Computed values

compound	system	theory	remark	result
amorphous InGaZnO4	Ga atom (bonded to 6 O; 3.54 Å from the defect) at an O vacancy holding one H (charge -1; as H on metal; the missing O was bonded to 1 In, 1 Ga and 1 Zn; nearest metals In at 1.5 Å, Ga at 1.6 Å, Ga at 2.6 Å, Ga at 3.5 Å and Ga at 3.6 Å)	DFT (r2SCAN)	not checked against measurements; a learned potential made the glass; the structure isn't a minimum in HSE06; metals trap two of the electrons, and in HSE06 such forms are almost never as stable as charge +1; without the cell's charged background, about 0.2 eV higher per unit of positive charge; with the core hole its sign may differ	initial-state Ga 1s core-level binding energy shift relative to the Ga average in the defect-free film -0.45 eV; initial-state Ga 1s core-level binding energy shift relative to the same atom in the defect-free structure 0.00 eV
a-In–Ga–Zn–O with cation ratio In:Ga:Zn = 4:2:3	Ga atom (neighbours O at 1.81, 1.81 and 1.97 Å; H at 1.58 Å; nearest metal In at 2.91 Å; 1.58 Å from the defect) at an O vacancy holding one H (charge +1; as H on metal; the missing O was bonded to 1 In, 1 Ga and 1 Zn; nearest metals Ga at 2.0 Å, Zn at 2.0 Å, In at 2.2 Å, In at 3.2 Å and In at 3.3 Å)	DFT (r2SCAN)	not checked against measurements; a learned potential made the glass; includes a lasting rearrangement of the glass; without the cell's charged background, about 0.2 eV higher per unit of positive charge; with the core hole its sign may differ	initial-state Ga 1s core-level binding energy shift relative to the Ga average in the defect-free film 0.51 eV; initial-state Ga 1s core-level binding energy shift relative to the same atom in the defect-free structure 0.46 eV
a-In–Ga–Zn–O with cation ratio In:Ga:Zn = 10:1:1	Ga atom (bonded to 5 O; 3.41 Å from the defect) at interstitial H (charge -1; as H on metal; nearest metals In at 2.0 Å, In at 2.0 Å, In at 2.5 Å, In at 3.0 Å and Zn at 3.1 Å)	DFT (r2SCAN)	not checked against measurements; a learned potential made the glass; usually not the lowest form at this charge; without the cell's charged background, about 0.2 eV higher per unit of positive charge; with the core hole its sign may differ	initial-state Ga 1s core-level binding energy shift relative to the Ga average in the defect-free film -0.08 eV; initial-state Ga 1s core-level binding energy shift relative to the same atom in the defect-free structure -0.13 eV
amorphous In-Ga oxide (In:Ga = 1:5)	Ga atom (bonded to 4 O; 3.05 Å from the defect) at an O vacancy holding one H (charge -1; as H on metal; the missing O was bonded to 3 Ga; nearest metals Ga at 1.6 Å, In at 1.8 Å, Ga at 2.1 Å, Ga at 3.1 Å and Ga at 3.4 Å)	DFT (r2SCAN)	not checked against measurements; a learned potential made the glass; metals trap two of the electrons, and in HSE06 such forms are almost never as stable as charge +1; without the cell's charged background, about 0.2 eV higher per unit of positive charge; with the core hole its sign may differ	initial-state Ga 1s core-level binding energy shift relative to the Ga average in the defect-free film 0.30 eV; initial-state Ga 1s core-level binding energy shift relative to the same atom in the defect-free structure 0.10 eV
a-In–Ga–Zn–O with cation ratio In:Ga:Zn = 2:1:3	Ga atom (bonded to 4 O; to 5 O without the defect; 2.38 Å from the defect) at an O vacancy (charge 0; the missing O was bonded to 2 In, 1 Ga and 1 Zn; nearest metals In at 1.9 Å, In at 2.2 Å, Ga at 2.4 Å, Zn at 3.0 Å and Zn at 3.4 Å)	DFT (r2SCAN)	not checked against measurements; a learned potential made the glass; includes a lasting rearrangement of the glass; with the core hole its sign may differ	initial-state Ga 1s core-level binding energy shift relative to the Ga average in the defect-free film 0.01 eV; initial-state Ga 1s core-level binding energy shift relative to the same atom in the defect-free structure 0.17 eV
amorphous Ga2O3 (a-Ga2O3)	Ga atom (bonded to 5 O; 3.89 Å from the defect) at an O vacancy (charge 0; the missing O was bonded to 3 Ga; nearest metals Ga at 1.2 Å, Ga at 1.9 Å, Ga at 2.5 Å, Ga at 3.3 Å and Ga at 3.4 Å)	DFT (r2SCAN)	not checked against measurements; a learned potential made the glass; includes a lasting rearrangement of the glass; with the core hole its sign may differ	initial-state Ga 1s core-level binding energy shift relative to the Ga average in the defect-free film -0.05 eV; initial-state Ga 1s core-level binding energy shift relative to the same atom in the defect-free structure 0.23 eV
a-In–Ga–Zn–O with cation ratio In:Ga:Zn = 1:3:6	Ga atom (bonded to 4 O; 2.07 Å from the defect) at an O vacancy (charge +2; the missing O was bonded to 1 Ga and 3 Zn; nearest metals Ga at 2.1 Å, Zn at 2.4 Å, Zn at 2.4 Å, Zn at 2.6 Å and Zn at 2.9 Å)	DFT (r2SCAN)	not checked against measurements; a learned potential made the glass; includes a lasting rearrangement of the glass; without the cell's charged background, about 0.2 eV higher per unit of positive charge; with the core hole its sign may differ	initial-state Ga 1s core-level binding energy shift relative to the Ga average in the defect-free film -0.17 eV; initial-state Ga 1s core-level binding energy shift relative to the same atom in the defect-free structure -0.29 eV
a-In–Ga–Zn–O with cation ratio In:Ga:Zn = 2:1:1	Ga atom (bonded to 4 O; 3.65 Å from the defect) at an O vacancy (charge 0; the missing O was bonded to 3 In and 1 Ga; nearest metals In at 1.8 Å, Ga at 1.9 Å, In at 2.6 Å, In at 3.4 Å and In at 3.6 Å)	DFT (r2SCAN)	not checked against measurements; a learned potential made the glass; with the core hole its sign may differ	initial-state Ga 1s core-level binding energy shift relative to the Ga average in the defect-free film 0.45 eV; initial-state Ga 1s core-level binding energy shift relative to the same atom in the defect-free structure 0.21 eV
amorphous In-Ga-Zn oxide (In:Ga:Zn = 1:3:2)	Ga atom (neighbours O at 1.80, 1.84, 1.86 and 1.89 Å; nearest metal Ga at 2.84 Å), defect-free, quenched sample 3	DFT (r2SCAN)	not checked against measurements; a learned potential made the glass	initial-state Ga 1s core-level binding energy shift relative to the Ga average in the defect-free film 0.11 eV
a-In–Ga–Zn–O with cation ratio In:Ga:Zn = 1:1:2	Ga atom (bonded to 4 O; 3.62 Å from the defect) at an O vacancy holding two H (charge +2; as one H on metal and a hydroxyl; the missing O was bonded to 1 In and 3 Zn; nearest metals Zn at 2.0 Å, Zn at 2.0 Å, In at 2.1 Å, Zn at 2.4 Å and Zn at 3.6 Å)	DFT (r2SCAN)	not checked against measurements; a learned potential made the glass; without the cell's charged background, about 0.2 eV higher per unit of positive charge; with the core hole its sign may differ	initial-state Ga 1s core-level binding energy shift relative to the Ga average in the defect-free film 0.03 eV; initial-state Ga 1s core-level binding energy shift relative to the same atom in the defect-free structure 0.23 eV
amorphous In-Ga-O with In:Ga = 1:1	Ga atom (neighbours O at 1.82, 1.84, 1.90 and 1.91 Å; nearest metal In at 3.17 Å; 2.36 Å from the defect) at interstitial H (charge +1; as a hydroxyl; nearest metals Ga at 2.4 Å, In at 2.7 Å, Ga at 3.0 Å, Ga at 3.0 Å and In at 3.1 Å)	DFT (r2SCAN)	not checked against measurements; a learned potential made the glass; without the cell's charged background, about 0.2 eV higher per unit of positive charge; with the core hole its sign may differ	initial-state Ga 1s core-level binding energy shift relative to the Ga average in the defect-free film 0.54 eV; initial-state Ga 1s core-level binding energy shift relative to the same atom in the defect-free structure 0.48 eV
a-In–Ga–Zn–O with cation ratio In:Ga:Zn = 1:2:1	Ga atom (bonded to 5 O; 3.82 Å from the defect) at interstitial H (charge +1; as a hydroxyl; nearest metals Ga at 2.4 Å, Ga at 2.4 Å, Ga at 2.7 Å, Ga at 2.8 Å and Ga at 3.2 Å)	DFT (r2SCAN)	not checked against measurements; a learned potential made the glass; includes a lasting rearrangement of the glass; without the cell's charged background, about 0.2 eV higher per unit of positive charge; with the core hole its sign may differ	initial-state Ga 1s core-level binding energy shift relative to the Ga average in the defect-free film -0.09 eV; initial-state Ga 1s core-level binding energy shift relative to the same atom in the defect-free structure 0.11 eV
a-In–Ga–Zn–O with cation ratio In:Ga:Zn = 2:2:1	Ga atom (bonded to 4 O; 2.77 Å from the defect) at interstitial H (charge +1; as a hydroxyl; nearest metals Zn at 2.5 Å, Zn at 2.7 Å, Ga at 2.8 Å, In at 2.8 Å and In at 2.9 Å)	DFT (r2SCAN)	not checked against measurements; a learned potential made the glass; without the cell's charged background, about 0.2 eV higher per unit of positive charge; with the core hole its sign may differ	initial-state Ga 1s core-level binding energy shift relative to the Ga average in the defect-free film 0.05 eV; initial-state Ga 1s core-level binding energy shift relative to the same atom in the defect-free structure 0.18 eV
a-In–Ga–Zn–O with cation ratio In:Ga:Zn = 2:1:2	Ga atom (bonded to 4 O; 3.22 Å from the defect) at interstitial H (charge -1; as a hydroxyl; nearest metals Zn at 2.4 Å, Zn at 2.4 Å, Zn at 2.6 Å, In at 2.9 Å and In at 3.0 Å)	DFT (r2SCAN)	not checked against measurements; a learned potential made the glass; it may ionize in a larger cell; metals trap two of the electrons, and in HSE06 such forms are almost never as stable as charge +1; includes a lasting rearrangement of the glass; without the cell's charged background, about 0.2 eV higher per unit of positive charge; with the core hole its sign may differ	initial-state Ga 1s core-level binding energy shift relative to the Ga average in the defect-free film -0.14 eV; initial-state Ga 1s core-level binding energy shift relative to the same atom in the defect-free structure 0.09 eV
amorphous Ga-Zn-O with Ga:Zn = 5:1	Ga atom (bonded to 5 O; to 4 O without the defect; 2.47 Å from the defect) at interstitial H (charge +1; as a hydroxyl; nearest metals Ga at 2.3 Å, Ga at 2.4 Å, Ga at 2.5 Å, Ga at 2.5 Å and Ga at 3.1 Å)	DFT (r2SCAN)	not checked against measurements; a learned potential made the glass; without the cell's charged background, about 0.2 eV higher per unit of positive charge; with the core hole its sign may differ	initial-state Ga 1s core-level binding energy shift relative to the Ga average in the defect-free film 0.19 eV; initial-state Ga 1s core-level binding energy shift relative to the same atom in the defect-free structure 0.22 eV
amorphous In-Ga-O with In:Ga = 3:1	Ga atom (bonded to 4 O; 3.96 Å from the defect) at interstitial H (charge +1; as a hydroxyl; nearest metals In at 2.5 Å, In at 2.7 Å, In at 2.7 Å, In at 2.9 Å and In at 3.0 Å)	DFT (r2SCAN)	not checked against measurements; a learned potential made the glass; includes a lasting rearrangement of the glass; without the cell's charged background, about 0.2 eV higher per unit of positive charge; with the core hole its sign may differ	initial-state Ga 1s core-level binding energy shift relative to the Ga average in the defect-free film 0.36 eV; initial-state Ga 1s core-level binding energy shift relative to the same atom in the defect-free structure 0.30 eV